Calculated properties

cubic TiMn2 in Fd-3m, ferromagnetic alignment; WC; DOS within ~0.2 eV of E_F: 1.314 states/eV per atom; spin polarisation in the vicinity of the Fermi level: 10.51 %; largest on-site spin moment: 0.465 Bohr magnetons
monoclinic Sr2RuCoO6 in C2/m; PBEsol; DOS within ~0.2 eV of E_F: 1.012 states/eV per atom
Ag4Au5Zn in P2/m; optB88-vdW; DOS within ~0.2 eV of E_F: 0.267 states/eV per atom
EuZnIn in Imm2, -0.8% biaxial strain in the (001) plane; PBEsol (remark: doubtful); DOS within ~0.2 eV of E_F: 1.710 states/eV per atom
trigonal BaIrGeO6 in P312, -1% (0001) biaxial strain; vdW-DF-C09; DOS within ~0.2 eV of E_F: 0.685 states/eV per atom; spin polarisation in the vicinity of the Fermi level: 33.20 %; largest on-site spin moment: 0.721 Bohr magnetons
triclinic CaEuMg4Cu4 in P-1; PBEsol; DOS within ~0.2 eV of E_F: 0.764 states/eV per atom; spin polarisation in the vicinity of the Fermi level: 37.31 %; largest on-site spin moment: 6.764 Bohr magnetons
orthorhombic CuPtNi2Al2 in Amm2, +1.6% [001] uniaxial strain; r²SCAN; DOS within ~0.2 eV of E_F: 0.414 states/eV per atom; E_strained − E_unstrained: 1.368 meV/atom; stress along the uniaxial loading direction (positive for tension): 2.193 GPa
monoclinic RhCo2Cu2Al5 in C2/m; r²SCAN; DOS within ~0.2 eV of E_F: 0.452 states/eV per atom
orthorhombic Ru3CuAl4 in Pmmm; PBEsol; DOS within ~0.2 eV of E_F: 0.257 states/eV per atom
Al5N2P2Sb in R3m; PBEsol (remark: doubtful); DOS within ~0.2 eV of E_F: 0.181 states/eV per atom
rhombohedral MgBiF6 in R-3m, under 8 GPa; PBEsol; DOS within ~0.2 eV of E_F: 0.305 states/eV per atom
orthorhombic Ag2Cu4Pt in Imm2, +3.6% [100] uniaxial strain; PBEsol; DOS within ~0.2 eV of E_F: 0.309 states/eV per atom; E_strained − E_unstrained: 4.841 meV/atom; stress along the uniaxial loading direction (positive for tension): 2.491 GPa